Computed values

compound & symmetry & system & experiment & method & remark & result \\
\hline
Pt$_{8}$Cu$_{3}$AgGa$_{4}$ & Immm, no. 71 & - & - & PBEsol & - & formation energy -0.5 eV/atom \\
Pt$_{3}$Ag$_{5}$ & R$\bar{3}$m, no. 166 & - & - & MS1 & - & density of states within about 0.4 eV of the Fermi level 0.434 states/eV per atom \\
TiV$_{2}$Ge$_{2}$ & P4/mbm, no. 127 & - & - & r2SCAN & - & density of states within about 0.4 eV of the Fermi level 0.512 states/eV per atom \\
PdTe$_{2}$ & Pnma, no. 62 & Se-on-Te substitution (site 2 of 2), 1 in 16 & - & PET-OMAD-S (machine-learned potential) & - & substitution energy 0.1 eV \\
K3H2F & I4/mmm & Cl substituting for F, 1 in 9 & - & r2SCAN+D3(BJ) & - & substitution energy 1.6 eV \\
Ni$_{6}$ZnGa$_{8}$ & R$\bar{3}$, no. 148 & - & - & r2SCAN & - & density of states within about 0.4 eV of the Fermi level 0.315 states/eV per atom \\
SrCoGe$_{2}$O$_{6}$(001) surface & C2/c, no. 15 & 7.9 Å film & - & PBEsol+DMFT & - & largest lasting moment of a d shell in the paramagnet 2.938 μB; largest instantaneous moment of a d shell 2.951 μB \\
2H-YCuO2 & P63/mmc & Br substituting for O, 1 in 16 & undoped YCuO2 (phase not stated): optical gap = 3.5 eV & DSH & doubtful & computed widest gap near the Fermi level 2.148 eV \\
Y$_{3}$NiZn$_{2}$Al$_{3}$(10$\bar{1}$0) surface & P$\bar{6}$2m, no. 189 & 18.0 Å film & - & r2SCAN & - & surface energy 1.4 J/m2 \\
ZrCoGa & P$\bar{6}$2m, no. 189 & - & - & r2SCAN & - & volume 15 Å³/atom \\
Ag5SnSe6 & C2/m & (010) surface, 5.8 Å film & - & r2SCAN & - & surface energy 0.5 J/m2 \\
Sc$_{2}$Te & C2/m, no. 12 & - & - & PET-MAD-S 1.6 (machine-learned potential) & - & shear modulus (Hill average) 22.32 GPa; Young's modulus (Hill average) 57.64 GPa; Poisson's ratio (Hill average) 0.291; longitudinal speed of sound in a polycrystal 4.078 km/s; transverse speed of sound in a polycrystal 2.213 km/s; elastic Debye temperature 246.8 K \\
Cr4Fe5 & I4/mmm & - & - & MEAM (force field) & - & shear modulus (Hill average) 86.16 GPa; Young's modulus (Hill average) 223.0 GPa; elastic constant C11 262.4 GPa; elastic constant C12 147.8 GPa; elastic constant C13 129.8 GPa; elastic constant C33 287.3 GPa \\
CaLaCuTe3 & Cmcm & Li substituting for Cu, 1 in 6 & - & r2SCAN & - & substitution energy -1.5 eV \\
KMnCl$_{3}$ & P4/mbm, no. 127 & - & - & HSE06+SOC & not the ground state & net magnetic moment 1.0 μB/atom \\
CaMg$_{6}$Zn$_{6}$ & P6/mmm, no. 191 & - & - & PET-OMAD-S (machine-learned potential) & without LO-TO splitting & highest zone-center phonon frequency 270 cm-1 \\
W2Pt3Pd & Pmm2 & - & - & PET-OMAD-S (machine-learned potential) & - & shear modulus (Hill average) 130.6 GPa; Young's modulus (Hill average) 340.7 GPa; Poisson's ratio (Hill average) 0.304; longitudinal speed of sound in a polycrystal 4.849 km/s; transverse speed of sound in a polycrystal 2.573 km/s; elastic Debye temperature 348.2 K \\
WPtCu & P4/nmm & (100) surface, 4.1 Å film & - & vdW-DF & - & density of states within about 0.2 eV of the Fermi level 0.784 states/eV per atom \\
V$_{2}$TiMoS$_{8}$ & Pmm2, no. 25 & - & - & r2SCAN+D3(BJ) & - & lattice constant a 3.202 Å; lattice constant b 11.95 Å; lattice constant c 5.583 Å \\
Sr$_{2}$LuNbO$_{6}$ double perovskite & - & - & - & SOGGA & doubtful: it includes the strain energy of another functional's geometry & formation energy -3.2 eV/atom \\
CaTl$_{2}$I$_{4}$(100) surface & C2/m, no. 12 & 13.0 Å film & - & r2SCAN & doubtful: the cells may differ in a second way, such as a distortion that only some of them made, so their differences needn't come from the stated change & electron affinity 2.9 eV \\
PoHgSe$_{2}$ & C2/m, no. 12 & freestanding sheet, 2 layers & - & HSE06+D3 & - & cleavage energy 0.4 J/m2 \\
Fe2Co2PtNi3 & Pmm2 & neutral Fe vacancy (next to 6 Co and 6 Ni), 32-atom cell & - & r2SCAN & - & density of states within about 0.4 eV of the Fermi level 0.626 states/eV per atom; spin polarisation near the Fermi level -58.61 %; net spin moment of the cell 46.39 μB; largest spin moment on one atom 3.262 μB \\
Hf$_{3}$Ta$_{3}$NbC$_{7}$ & P1, no. 1 & B-on-C substitution (site 4 of 7), 1 in 14 & - & PBEsol & - & density of states within about 0.4 eV of the Fermi level 0.267 states/eV per atom \\